We ran PBEsol on BaSrMnTeO$_6$ in F$\bar{4}$3m (remark: not the ground state; doubtful: the cell and its end members may not have kept one structure) and found that its mixing energy relative to Ba$_2$MnTeO$_6$ and Sr$_2$MnTeO$_6$ in the Fm$\bar{3}$m structure is 4.737 meV per atom.